Computed values

Formula & Space group & System & Method & Remark & Result \\
\hline
bare ($\bar{1}$11) surface of monoclinic HfO$_2$ & - & band of the C-H stretch of CH3 bonded to N (mixed with the symmetric C-H stretch of CH3 bonded to Si; the 2nd highest in wavenumber of 3 such; one mode per cell) at the reacting site after the step SiMe3(NMe2) → SiMe3* + NMe2*, computational cell 1.3 nm² in area & r2SCAN+rVV10 & not checked against measurements; the product may have lower forms & I$_{IR}$ per cell (E ⊥ surface) 19 km/mol \\
wurtzite-structure ZnO with 8.33% of its cation sites occupied by Be & - & (0001) thin film under -1% biaxial strain, one quasirandom Zn$_{44}$Be$_4$O$_{48}$ supercell & DFT-r2SCAN & not checked against measurements & longitudinal wave velocity along the c axis at constant electric displacement 6.84 km s⁻¹ \\
GaN & - & aluminum interstitial migration, path: the lowest for long-range travel within one plane, charge +3 & DFT-HSE06 & not checked against measurements & lowest principal component of the activation elastic dipole tensor, transition state minus the orientation average of the ground state (positive if the crystal expands) 2.8 eV; middle eigenvalue of ΔP = P$_{saddle}$ − ⟨P$_{ground}$ state⟩, with ⟨ ⟩ the average over orientations (positive for lattice expansion) 6.7 eV; maximum eigenvalue of the elastic dipole difference P$_{saddle}$ − ⟨P$_{gs}$⟩, with ⟨ ⟩ the average over orientations (positive = expansive) 15.5 eV \\
Cu2O(100) with 5.6 bridging OH per nm² (a model of copper's native oxide) & - & full inhibitor layer of acetylacetone (enol) (bound by Hacac + OH* → C5H7O2* + H2O), 1.43 nm² cell, 2.8 molecules per nm² & r2SCAN+rVV10 & this method missed its lab check on layers' densities and losses & mean energy of reaction per molecule -0.35 eV; reaction energy for reinstating the most weakly bound molecule in the layer -0.40 eV \\
cubic BN & - & interstitial hydrogen neighboring a carbon substitutional on nitrogen, most favourable atomic arrangement for each defect charge & DFT-r2SCAN & not checked against measurements & relaxation volume ΔV$_{rel}$ of the 0 charge state 3.9 Å3; minimum dE_f/dε over defect orientations for biaxial tensile strain in the (001) plane, charge state 0 -181 meV/%; (dE_f/dε_∥)_max over orientations, (001) biaxial strain, tension positive, q = 0 -134 meV/%; dE_f/dε for uniaxial stress ∥ [110] (ε > 0 in tension, q = 0, min. over orientations) -112 meV/%; strain derivative of the defect formation energy for uniaxial stress along [110] (tensile strain positive), charge state 0, maximum over defect orientations -68 meV/% \\
V_O with added N near the a-Al$_2$O$_3$/a-InGaZnO$_4$ interface & - & within non-crystalline InGaZnO$_4$, 0.2 Å from interface no. 1 & DFT-r2SCAN & one site in one model; a metastable level in HSE06; the glass itself may hold the carrier; the same calculation in HSE06 missed its lab check & E(+1/0) − E$_V$, with E$_V$ of amorphous InGaZnO$_4$ 0.92 eV; E(0/-1) − E$_V$, with E$_V$ of amorphous InGaZnO$_4$ 1.37 eV \\
Ti(N(CH$_3$)$_2$)4* → Ti(N(CH$_3$)$_2$)3* + N(CH$_3$)$_2$* on the Al-terminated Al$_3$Ti(110) surface & - & - & rev-vdW-DF2 & this method missed its lab check; the barrier may be too low, as DFT didn't follow the whole path & activation energy from the adsorbed reactant 0.46 eV; E$_{TS}$ relative to the gas-phase reactant -1.09 eV \\
short-circuited Mo(110)/Hf$_{0.5}$Zr$_{0.5}$O$_2$(001)/Mo(110) capacitor with a polar Pca2_1 film & - & 8 cation planes thick, ordered alloy, bcc Mo strained to fit the film, abrupt single-domain model, polarization counted from cubic fluorite, with 1 O removed for each outermost cation at its top interface, polarized away from the top interface & LDA on r2SCAN+rVV10 geometries & not checked against measurements & internal electric field along the film normal (positive along the polarization) 0.8 MV/cm \\
tetragonal (P42/nmc) Hf0.5Zr0.5O2 with Sr on 6.25% of the cation sites and compensating vacancies on 3.12% of the O sites & - & stress-free, one quasi-random Hf15Zr15Sr2O62 cell & DFT-HSE06 & not checked against measurements; the tetragonal cell is distorted, and is tetragonal only on average & tr(ε$_∞$)/3 4.46 \\
antiparallel two-layer stack with HfSe$_2$ below, PtSe$_2$ above and atomic planes ordered AbC AcB from the bottom up & - & stacking listed bottom to top, anions in uppercase, layers strained to a common in-plane lattice constant & rev-vdW-DF2 & not checked against measurements; sensitive to the choice of valence shells & perpendicular distance between facing atomic planes of neighbouring layers 3.018 Å \\
La,Nb-codoped polar orthorhombic ZrO$_2$ (Pca2₁) with 12.5% La and 12.5% Nb on the cation sites & - & stress-free, one Zr$_{24}$La$_4$Nb$_4$O$_{64}$ SQS, monodomain, 1 = long axis, 3 = polarization direction with fluorite as the nonpolar reference & DFT-PBEsol & not checked against measurements; the polar phase is strongly distorted & second-order elastic constant C11 184 GPa; second-order elastic constant C22 319 GPa; second-order elastic constant C33 300 GPa; second-order elastic constant C23 112 GPa; second-order elastic constant C13 54 GPa; second-order elastic constant C12 75 GPa \\
gas-phase dissociative ionization e⁻ + In(NHMe)3 → In(NHMe)2 + NHMe⁺ (rearranged) + 2 e⁻ & - & - & PBE0-D3(BJ)//ωB97X-D3(BJ) & not checked against measurements & E$_{th}$ (thermochemical, 0 K) 8.58 eV \\
reaction Ru(dmpd)* + O* → Ru(CH3C(CH)CHC(CH2)CH3)* + OH* on Ru(0001) & - & dmpd: 2,4-dimethylpentadienyl & r2SCAN+rVV10//rev-vdW-DF2 & the same calculation in rev-vdW-DF2 missed its lab check & activation barrier from reactants adsorbed at infinite separation 2.08 eV \\
clean Cu(111) surface versus an a-SiO$_2$ surface with 4.1 OH groups per nm² & - & initial uptake of HfCl4 after the inhibitor trichloro(propyl)silane (100 Pa; a layer with a one-molecule gap in each cell wherever it stays), precursor pressure of 10 Pa & transition-state theory on r2SCAN+rVV10 (no better than guessing on published processes) & this method missed its lab check on sticking probabilities; first steps on ideal surfaces, not a film's selectivity; one patch of a glass that a learned potential made; the limits are for a further step that takes 1 s or no time; the slab has a lower form; this approach missed its lab check on selectivity; uptake on Cu(111) is rough & lower bound on log10 of the ratio of uptake rates, Cu(111) to SiO$_2$, at 250 °C -3.1; upper limit of the common logarithm of the uptake rate on Cu(111) divided by that on SiO$_2$, 250 °C 0.0 \\
5-layer stack of WS2 in AbA BcB CaC AbA CaC stacking & - & anion positions in capital letters, lowest atomic plane first & HSE06 on r2SCAN+rVV10 geometries & not checked against measurements & average electrostatic potential at the atoms of layer 2 relative to those of layer 1 (layers numbered from the bottom) -41.7 mV; average electrostatic potential at the atoms of layer 3 relative to those of layer 2 (layers numbered from the bottom) -49.3 mV; average electrostatic potential at the atoms of layer 4 relative to those of layer 3 (layers numbered from the bottom) -49.2 mV; average electrostatic potential at the atoms of layer 5 relative to those of layer 4 (layers numbered from the bottom) 41.2 mV \\
4H-SiC & P6$_3$mc & nickel substitutional on silicon, 4H crystal, hexagonal (h) silicon lattice site, Q = +1, electron spin 1/2, roughly Cs defect geometry & DD-PBE0 on HSE06 geometries & - & sum of C atomic spin populations 0.35 electrons; sum of Ni atomic spin populations 0.56 electrons; sum of Si atomic spin populations 0.09 electrons \\
amorphous In-Ga-Zn oxide (In:Ga:Zn = 4:2:3) & - & In atom (bonded to 5 O; 3.22 Å from the defect) at interstitial H (charge -1; as H on metal; nearest metals In at 1.9 Å, In at 1.9 Å, Ga at 2.8 Å, Ga at 2.9 Å and In at 3.2 Å) & HSE06 on r2SCAN geometries & such values missed their lab check, which had only other elements; a learned potential made the glass; usually not the lowest form at this charge & ¹¹⁵In quadrupolar coupling constant C_Q -242 MHz \\
an O vacancy near the interface of amorphous Al2O3 on amorphous SiO2 & - & 4.1 Å into the amorphous Al2O3 from interface 2, at a site bonded to 3 Al & DFT-r2SCAN & one site in one model; a metastable level in HSE06; includes a wider rearrangement of the stack; the carrier is trapped on other atoms nearby; the same calculation in HSE06 missed its lab check & E(+1/0) − E$_V$, with E$_V$ of amorphous Al$_2$O$_3$ 3.41 eV \\
isolated system of one neutral argon atom and one neutral tungsten atom & - & lowest-energy state found, ratio of the interatomic potential to the unscreened nuclear repulsion & scalar-relativistic r2SCAN & not checked against measurements; lacks spin-orbit coupling, which matters here & screening function at an interatomic distance of 1 Å 0.00743; screening function at an interatomic distance of 1.1 Å 0.00534; screening function at an interatomic distance of 1.2 Å 0.00388; screening function at an interatomic distance of 1.3 Å 0.00283; screening function at an interatomic distance of 1.4 Å 0.00204; screening function at an interatomic distance of 1.5 Å 0.00147 \\
cubic BAs & - & fluorine substitutional on arsenic, neutral, F relaxed off-center & HSE06 (partly with r2SCAN force constants) + T-matrix and Boltzmann transport & the same calculation in r2SCAN missed its lab check; from a small supercell, whose images affect the defect strongly & lattice thermal conductivity κ$_L$ (300 K, 1e17 defects/cm³) 1560 W m⁻¹ K⁻¹; κ$_{lat}$(300 K) at a defect concentration of 1×10¹⁸ cm⁻³ 1170 W m⁻¹ K⁻¹; κ$_{lat}$(300 K) at a defect concentration of 1×10¹⁹ cm⁻³ 395 W m⁻¹ K⁻¹; κ$_{ph}$ (T = 300 K, N$_{def}$ = 1 × 10²⁰ cm⁻³) 99.7 W m⁻¹ K⁻¹ \\
gas-phase dissociative ionization e⁻ + SiF3(OEt) → SiF3⁺ + OEt + 2 e⁻ & - & - & B2GP-PLYP-D3(BJ)//ωB97X-D3(BJ) & not checked against measurements; a structure keeps a stray imaginary mode & E$_{th}$ (thermochemical, 0 K) 14.49 eV \\
SiHF$_3$(ads) on Mo$_3$Si(110) with Si termination & - & - & r2SCAN+rVV10//rev-vdW-DF2 & the same calculation in rev-vdW-DF2 missed its lab check & adsorbate binding energy (negative = attractive) -0.93 eV; formation energy relative to HF(g), SiH$_4$(g) and H$_2$(g) -5.08 eV \\
gaseous GaMe(hfac) & - & name: (hexafluoroacetylacetonato)(methyl)gallium & ωB97M-V//ωB97X-D3(BJ) & not checked against measurements; a ground state's spin is unsure & adiabatic EA 1.60 eV; VDE of the anion 2.84 eV \\
elementary step COOH* → CO* + OH* on the Mo/N termination of β-Mo$_2$N(001) & - & - & r2SCAN+rVV10//rev-vdW-DF2 & the same calculation in rev-vdW-DF2 missed its lab check & activation energy from the adsorbed reactant 0.19 eV \\
amorphous ternary oxide containing indium and zinc in a mole ratio of 1 to 5 & - & Zn atom (bonded to 3 O and 1 H; to 4 O without the defect; 1.98 Å from the defect) at an O vacancy holding two H (charge 0; as two H on metals; the missing O was bonded to 1 In and 3 Zn; nearest metals Zn at 2.0 Å, Zn at 2.1 Å, In at 2.4 Å, Zn at 2.6 Å and Zn at 2.6 Å) & DFT-r2SCAN & such values missed their lab check; a learned potential made the glass & C_Q(⁶⁷Zn) 40.3 MHz; EFG asymmetry parameter η 0.50 \\
ZnSe & - & aluminum substitutional on zinc & r2SCAN with HSE06 band edges & this method missed its lab check & highest stable charge q 1 e; lowest stable charge state 0.00 e \\
bare W(110) surface & - & 1-hexene adsorbed, 1.13 nm² surface unit cell, gas-phase pressure of 10 Pa & transition-state theory on rev-vdW-DF2//r2SCAN+rVV10 & this method missed its lab check on desorption & log10 of the equilibrium site occupancy (fraction of sites) by the intact molecule at 250 °C, neglecting reactions 0.0 \\
amorphous In-Ga-Zn oxide (In:Ga:Zn = 1:1:2) & - & Ga atom (bonded to 4 O; 3.61 Å from the defect) at an O vacancy holding two H (charge 0; as two H on metals; the missing O was bonded to 1 In and 3 Zn; nearest metals Zn at 1.8 Å, In at 2.1 Å, Zn at 2.1 Å, Zn at 2.6 Å and Zn at 3.5 Å) & DFT-r2SCAN & not checked against measurements; a learned potential made the glass; with the core hole its sign may differ & initial-state Ga 1s core-level binding energy shift relative to the Ga average in the defect-free film -0.26 eV; initial-state ΔBE(Ga 1s) vs. the same atom without the defect -0.06 eV \\
Ti$_5$Si$_3$ & P6$_3$/mcm & interstitial platinum & DFT-r2SCAN & a lower electronic state may exist & atomic magnetic moment of platinum 0.0 Bohr magnetons; defect relaxation volume 19.1 Å3; closest Pt-Ti contact 2.30 Å; closest Pt-Si contact 2.90 Å \\
reaction Ti(N(CH3)2)* → Ti* + N(CH3)2* on Al-terminated γ-TiAl(110) & - & - & rev-vdW-DF2 & this method missed its lab check & activation energy from the adsorbed reactant 1.03 eV \\
α-Si3N4 & P31c & interstitial Au & DD-RSH-CAM & a lower state may be missing; this method missed its lab check on levels & ZPL (h⁺ capture at q = 0) 4.46 eV; reorganization energy for hole capture by the q = 0 defect 0.84 eV; mean phonon energy ħω for hole capture at q = 0 77 meV; lower limit on the Huang–Rhys factor for hole capture by a center of charge 0 10.9; classical barrier for nonradiative hole capture in charge state 0 3.90 eV; luminescence band maximum for radiative capture of a hole by the defect with charge 0 3.62 eV \\
CF$_3$COOH adsorbate on an a-Si$_2$N$_2$O slab (areal densities in nm⁻²: NH$_2$ = 1.7, OH = 3.4, NH = 3.4) & - & coverage 0.85 per nm², reacted: 1 of its O on 1 Si, 1 of its C on 1 N, inserted into a surface bond, and in the surface 1 Si-N bond opened & HSE06-D3//r2SCAN+rVV10 & not checked against measurements; one small patch, and a learned potential made the glass; the surface is metastable, as it has a lower form; other products may be lower & reactive adsorption energy E$_{ads}$ vs. gas-phase adsorbate (more negative = stronger binding) -1.23 eV \\